Calculated properties

1. bulk CdTe (F-43m) in which 3.12% of the cadmium sites are occupied by indium (impurity density 4.5×10²⁰ cm⁻³), periodically repeated neutral impurity, at the pure host's r2SCAN+rVV10 lattice constants, SOC not included: TASK on r2SCAN geometries (remark: not checked against measurements; its carriers are neither clearly free nor bound) calculated gap between the doped cell's filled and empty bands (at the sampled k-points) 0.004 eV
2. InAlP2 (P-4m2) with Ge on 6.25% of the Al sites (6.8×10²⁰ cm⁻³), ordered alloy, periodic array of neutral dopants, at the undoped r2SCAN lattice, no spin-orbit coupling: TASK on r2SCAN geometries (remark: not checked against measurements; other states lie between the host-like edges) calculated gap between the doped cell's filled and empty bands (at the sampled k-points) 0.209 eV